First-principles data

ordered Hf0.5Zr0.5O2 [Pc], pair made of a substitutional La impurity at the Hf site and a substitutional Ga impurity at the Hf site (LaHf–GaHf), polar orthorhombic phase, Hf and Zr in alternate (001) planes, charge -1, spin 1/2, about C1 symmetry, nucleus: Hf with 7 O at 2.07 to 2.19 Å, 2.13 Å from the atom with the most spin / DD-PBE0 on HSE06 geometries (remark: this charge is never the stable one; the isotropic part lacks core polarization) / A_iso(¹⁷⁷Hf) -11.5 MHz / ¹⁷⁷Hf anisotropic hyperfine parameter b (A∥ = a + 2b) -0.35 MHz
monoclinic hafnium dioxide [P21/c], pair made of an interstitial H atom and a substitutional W impurity at the Hf site (H_{i}–W_{Hf}), charge 0, spin 1/2, about C1 symmetry, nucleus: Hf with 7 O at 2.04 to 2.25 Å, 3.31 Å from the atom with the most spin / PBEsol on HSE06 geometries (remark: hardly checked against measurements for such a metal; the isotropic part lacks core polarization) / A_iso(¹⁷⁷Hf) 7.54 MHz / ¹⁷⁷Hf anisotropic hyperfine parameter b (A∥ = a + 2b) 0.38 MHz
HfSiO4 [I41/amd], Al on Si's site next to interstitial H, charge -1, spin 1/2, about C1 symmetry, nucleus: Hf with 8 O at 2.11 to 2.27 Å, 4.17 Å from the atom with the most spin / PBEsol on HSE06 geometries (remark: this charge is never the stable one; the isotropic part lacks core polarization) / A_iso(¹⁷⁷Hf) 14.1 MHz / ¹⁷⁷Hf anisotropic hyperfine parameter b (A∥ = a + 2b) 1.02 MHz
α-aluminium oxide, pair made of a substitutional Hf impurity at the Al site and a substitutional Hf impurity at the Al site (HfAl–HfAl), charge 0, spin 1, about Ci symmetry, nucleus: Hf with 6 O at 2.05 to 2.17 Å, part of the defect and with the most spin, mean of 2 alike / DD-PBE0 on HSE06 geometries (remark: hardly checked against measurements for such a metal; the ground state is unsure; the orbital term is left out, and may be large; the isotropic part lacks core polarization) / A_iso(¹⁷⁷Hf) 14.0 MHz / ¹⁷⁷Hf anisotropic hyperfine parameter b (A∥ = a + 2b) 7.85 MHz